CoTeMoO6 (P2_12_12), 2D sheet, number of layers: 2; DFT-HSE06 (remark: not the ground state); net spin moment 0.33 μB/atom
Co3Ru2, (001) thin film, parent-cubic {110} orientation, thickness of about 13 Å, with replacement of the outermost ruthenium by iridium; vdW-DF-C09; net spin moment 0.92 μB/atom
Cr4ZnC2P (P-6m2), (11-20) surface, 4.3 Å film; DFT-PBEsol; net spin moment 0.26 μB/atom
half-Heusler BiPtCe; DFT-PBEsol; net spin moment 0.32 μB/atom